## TaVN2 [P-6m2]
PBE results
wavenumber of the lowest-lying optical phonon at the Brillouin zone centre (negative if imaginary): 218.2 cm^-1

## SnNiCuAg [Pmn2_1, no. 31]
MACE-MPA-0 (machine-learned potential) results
wavenumber of the lowest-lying optical phonon at the Brillouin zone centre (negative if imaginary): 58.39 cm^-1

## PtRhO4 [Cmmm, no. 65]
MACE-MPA-0 (machine-learned potential) results
wavenumber of the lowest-lying optical phonon at the Brillouin zone centre (negative if imaginary): 39.25 cm^-1

## SnGeS4 [P2/m, no. 10]
PET-OMat-S+D3(BJ) (machine-learned potential) results
wavenumber of the lowest-lying optical phonon at the Brillouin zone centre (negative if imaginary): 83.83 cm^-1

## PdCo3 [Imm2, no. 44]
SevenNet-0 (machine-learned potential) results
wavenumber of the lowest-lying optical phonon at the Brillouin zone centre (negative if imaginary): 89.21 cm^-1

## MnFe2Ni3 [Pmmm]
MACE-MPA-0 (machine-learned potential) results
wavenumber of the lowest-lying optical phonon at the Brillouin zone centre (negative if imaginary): 102.7 cm^-1

## Bi2Sb2Se3Te3 [Cm, no. 8]
PET-MAD-S 1.6 (machine-learned potential) results
wavenumber of the lowest-lying optical phonon at the Brillouin zone centre (negative if imaginary): 36.44 cm^-1

## MoW2Si6 [C2/m, no. 12]
PET-MAD-S 1.6 (machine-learned potential) results
wavenumber of the lowest-lying optical phonon at the Brillouin zone centre (negative if imaginary): 128.7 cm^-1